Calculated properties

Q: What does r²SCANh give for BiGa$_{15}$N$_{16}$ in P3m1?
A: The heat of formation is -0.50 eV/atom.

Task: estimate the DFT-r2SCAN result for the HfOs$_{2}$Zr (110) surface in Fm$\bar{3}$m.
Answer: E$_{surf}$ 2.67 J m-2

Q: What does r²SCAN+rVV10 give for β-V2O5 in P21/m?
A: The theoretical density is 3.87 g/cm^3, the decomposition energy ΔE$_{d}$ (compound minus competing phases) is 10 meV/atom and the cohesive energy of the solid is 5.94 eV/atom.
Experimentally, V2O5 (Pmmn) has a density of 3.357 g/cm³. Experimentally, V2O5 (orthorhombic, Pmmn) has a cohesive energy of 3802 kJ/mol (atomization energy at 0 K).

Q: What does r²SCAN+rVV10 give for the SnTeY$_{2}$ (110) surface in P4/mmm?
A: The WF is 3.87 eV.

Task: estimate the DFT-r2SCAN result for the Mg$_{2}$Si$_{2}$Th (111) surface in P4/mmm.
Answer: E$_{surf}$ 1.08 J m-2

Task: estimate the r²SCAN+rVV10 result for the AlB2-type zirconium boride (11$\bar{2}$0) surface in P6/mmm.
Answer: E$_{surf}$ 3.85 J m-2

Task: estimate the r²SCANh result for Ga$_{15}$InN$_{16}$ in P3m1.
Answer: heat of formation -0.62 eV/atom

Task: estimate the DFT-HSE06 result for GaGeHSr in P3m1.
Answer: calculated bandgap 1.04 eV